Simulation summary

the reaction H2O* + O* → 2 OH* on Si-terminated TaSi2(10-12) precovered with 11.8 O per nm², 1.53 nm² cell by rev-vdW-DF2 (remark: this method missed its lab check on clean surfaces' barriers; the layer has a lower arrangement that the search missed; the surface itself rearranges; the layer rearranges into a lower form than its reference; the barrier may be too low, as DFT didn't follow the whole path) => transition-state energy relative to that on the clean surface, both referenced to the gas phase -0.31 eV
amorphous indium-zinc oxide (1:2 In:Zn), In atom (bonded to 6 O; 3.84 Å from the defect) at an O vacancy (charge 0; the missing O was bonded to 2 In and 1 Zn; nearest metals In at 1.6 Å, Zn at 1.6 Å, In at 2.1 Å, Zn at 2.9 Å and Zn at 3.2 Å) by r2SCAN (remark: such values missed their lab check, which had only other elements; a learned potential made the glass; the sign means little, as η is near 1) => ¹¹⁵In NMR quadrupolar coupling parameter C_Q 176 MHz, quadrupolar asymmetry 0.95
fluorinated rutile GeO2(110) surface (5.6 terminal and 5.6 bridging F per nm²) after adsorption of 1.9 HF per nm², removal of one surface atom as GeF4(g), 1.07 nm² cell by HSE06//r2SCAN+rVV10 (remark: not checked against measurements; an upper bound; sensitive to the slab's thickness) => lowest removal energy found among the sites, with any ligands supplied by the surface 1.58 eV
a single W adatom on Mo(110) with Ag in a quarter of its top layer by r2SCAN+rVV10 (remark: this method missed its lab check on metal adatoms; the added element's arrangement is assumed; one such structure, met by chance) => free-atom-referenced adsorption energy once the atom has entered or restructured the surface -8.925 eV
N on O's site in amorphous In-Ga oxide (In:Ga = 1:5), at an O site originally bonded to Ga at 1.84 Å, Ga at 1.85 Å, Ga at 2.14 Å, Fermi level at the conduction band minimum, against ½N2 and ½O2 by DD-PBE0 (remark: a learned potential made the glass; not checked against measurements, and a related check on crystals missed; a single hole may be bound too weakly; one site in one model) => E^f (q = 0) 4.39 eV
AlN(10-10), with one OH on each top Al and one H on each top N, reaction O-H* + WF6 → O-WF5* + HF (first ligand exchange), 0.93 nm² cell by transition-state theory on rev-vdW-DF2//r2SCAN+rVV10 (remark: r2SCAN+rVV10 missed its lab check on barriers; other bonds change too; the products lie above the transition state) => log10 of the rate coefficient in s⁻¹ for crossing the barrier out of the adsorbed state at 100 °C 9.3, log10 of the rate coefficient in s⁻¹ for crossing the barrier out of the adsorbed state at 200 °C 10.2, log10 of the rate coefficient in s⁻¹ for crossing the barrier out of the adsorbed state at 300 °C 10.7, log10 of the rate coefficient in s⁻¹ for crossing the barrier out of the adsorbed state at 400 °C 11.1
α-cristobalite SiO2(101) with 4.9 single silanols per nm², O atom (in C4H10GaO3; bonded to C and O) of the adsorbed product of the step O-GaEt2* + O3 → O-GaEt(CH2CH2-OOOH)* (earlier: GaEt3 binds at O-H and loses Et as C2H6), coverage 0.61 per nm² by r2SCAN ΔSCF on r2SCAN+rVV10 geometries (remark: its lab check passed, but had no case like this; the product may have lower forms; less sure, as electrons probably drifted into a level that the hole pulls down) => E_B(O 1s) (adsorbate-free surface E_vac = 0, calibrated to one experimental line) 538.78 eV, O 1s CLS relative to the substrate component 0.81 eV, O 1s XPS shift due to final-state effects, measured from the substrate's own peak -0.51 eV
defect complex of N_O and H near the interface of amorphous SiO2 on amorphous InGaZnO4, 1.1 Å into the amorphous InGaZnO4 from interface 2 by HSE06 (remark: one site in one model; a metastable level; the glass itself may hold the carrier; the passivant doesn't stay bonded at the defect; includes a wider rearrangement of the stack; an unsure charge correction; this method missed its lab check) => +2/+1 CTL referenced to the VBM of amorphous InGaZnO4 0.90 eV
amorphous In-Ga oxide (In:Ga = 2:1), O atom (bonded to 3 In and 1 Ga; 3.19 Å from the defect) at an O vacancy (charge +2; the missing O was bonded to 2 In and 1 Ga; nearest metals In at 2.0 Å, In at 2.1 Å, Ga at 2.4 Å, In at 2.9 Å and Ga at 3.4 Å) by HSE06 on r2SCAN geometries (remark: such values missed their lab check; a learned potential made the glass; includes a lasting rearrangement of the glass) => ¹⁷O NMR quadrupolar coupling parameter C_Q -3.26 MHz
layer of atomically adsorbed N on the CoSi(100) face terminated by both Co and Si, 5.1 N atoms/nm² by rev-vdW-DF2 (remark: this method missed its lab check on pure metals; the clean slab may be magnetic; metastable, as a structure with two adatoms bonded lies lower) => layer adsorption energy per N atom, referenced to NH3(g) minus 3/2 H2(g), exothermic negative 0.94 eV
non-crystalline In–Ga–Zn oxide with [In]:[Ga]:[Zn] = 2:1:3, O atom (bonded to 1 In and 3 Zn; 3.66 Å from the defect) at interstitial H (charge -1; as a hydroxyl; nearest metals Zn at 2.5 Å, Ga at 2.7 Å, Zn at 2.7 Å, In at 2.9 Å and In at 2.9 Å) by HSE06 on r2SCAN geometries (remark: such values missed their lab check; a learned potential made the glass; it may ionize in a larger cell; metals trap two of the electrons, and in HSE06 such forms are almost never as stable as charge +1; includes a lasting rearrangement of the glass) => ¹⁷O NMR quadrupolar coupling parameter C_Q -2.99 MHz
the aqueous cleavage of the In-N bond of In(NH2)2(NH3)-NHIn(NH2)2(NH3) (a cluster model of InN) by HF2⁻, 3 further explicit waters, etchant at 1 mol/L, a path on which the metal first binds the new group by ωB97M-V/SMD//B3LYP-D4 (remark: this method missed its lab check; includes the metal's uptake of water; the metal may hold too few waters; forms with a further bridge, which can be much lower, were left out) => Gibbs free energy of association of the separated reactants into the reactant complex at 25 °C -183.2 kJ/mol, ΔG‡(TS1) vs. separated reactants (In–F formation, 25 °C) -169.1 kJ/mol, Gibbs free energy of the intermediate (bond intact, new non-water ligand on the metal) relative to the separated reactants at 25 °C -191.1 kJ/mol, ΔG‡(TS2) with respect to the separated reactants for In–N bond scission at 25 °C -138.8 kJ/mol, free energy of the product complex with respect to the isolated reactants at 25 °C -171.6 kJ/mol
amorphous gallium-zinc oxide (5:1 Ga:Zn), O atom (bonded to 2 Ga and 1 Zn; 3.66 Å from the defect) at an O vacancy holding one H (charge -1; as H on metal; the missing O was bonded to 2 Ga and 1 Zn; nearest metals Ga at 1.4 Å, Ga at 1.8 Å, Zn at 2.8 Å, Ga at 3.2 Å and Ga at 3.3 Å) by HSE06 on r2SCAN geometries (remark: such values missed their lab check; a learned potential made the glass; metals trap two of the electrons) => ¹⁷O NMR quadrupolar coupling parameter C_Q 6.32 MHz
rhombohedral lanthanum aluminium oxide, vanadium replacing Al, in its lowest form at each charge by HSE06 (remark: rough, as the host's stress is far from linear; not checked against measurements) => Ω_rel at q = 0 6.3 Å^3
clean Si(100)-p(2×2) (buckled dimers) + 13.5 F/nm², one impact of a neutral 25 eV Xe atom, incident along the normal, aimed at a point 0.1 Å from the highest Si atom, on a line that passes 1.30 Å from F 0.8 Å above the top and 1.50 Å from F 0.6 Å above the top, slab at 0 K by r2SCAN+rVV10 on r2SCAN geometries (remark: not checked against measurements; the slab is thin for this impact; one trajectory, not a mean) => E_final − E_initial (relaxed slab + outgoing species at rest vs. untouched slab + free projectile) 5.36 eV
3C-carborundum, Cr replacing Si, 3C polytype, charge 0, spin 1, about Td symmetry, nucleus: Si with 4 C at 1.89 Å, 4.36 Å from the atom with the most spin, mean of 6 alike by PBEsol on HSE06 geometries (remark: the isotropic part lacks core polarization) => isotropic HFCC of ²⁹Si -0.70 MHz, A_dip(²⁹Si) (A∥ = A_iso + 2A_dip) -0.20 MHz